DFT results

With r²SCAN, we obtain for Y4Ta2Al3C3 (space group C2/c) an ωp of 2.43 eV, a vF,rms of 3.56 ×10⁵ m/s, an interconnect figure of merit ρλ of 31.1 ×10⁻¹⁶ Ω m², a ħω_p,min of 1.37 eV, a highest plasma frequency ωp in any direction of 2.89 eV and a ρλ product along the best axis of 22.6 ×10⁻¹⁶ Ω m².